First-principles data

Crystal; Symmetry; Case; Method; Remark; Result
MoFe2Al; I4/mmm; -; r²SCAN; -; "density of states within about 0.4 eV of the Fermi level 0.566 states/eV per atom; largest spin moment on one atom 2.177 μB"
Pd₂PBr; P6̄m2, No. 187; -; LDA; doubtful; density of states within about 0.4 eV of the Fermi level 0.681 states/eV per atom
Pt₂Pd₂GeSi₃; Pm, No. 6; -; LDA; -; density of states within about 0.4 eV of the Fermi level 0.266 states/eV per atom
MoRu₁₁; R32, No. 155; uniaxial strain ε = +0.5% along [11̄00]; vdW-DF; -; density of states within about 0.4 eV of the Fermi level 0.924 states/eV per atom
MoSnS₂Te₂; Imm2, No. 44; -; GGA-PBEsol; -; density of states within about 0.4 eV of the Fermi level 0.520 states/eV per atom
Li2AgBi; Fm-3m; -; SCAN; -; density of states within about 0.4 eV of the Fermi level 0.218 states/eV per atom
Co₃Pt₂Si₁₀; C2/m, No. 12; -; LDA; -; density of states within about 0.4 eV of the Fermi level 0.230 states/eV per atom
Li₂FeNi₃O₈; R3̄m, No. 166; +2.25% biaxial strain parallel to (0001); LDA; -; "density of states within about 0.4 eV of the Fermi level 0.487 states/eV per atom; spin polarisation near the Fermi level -53.09 %; largest spin moment on one atom 1.182 μB; energy relative to the unstrained cell 7.365 meV/atom; mean in-plane stress, positive in tension 6.119 GPa"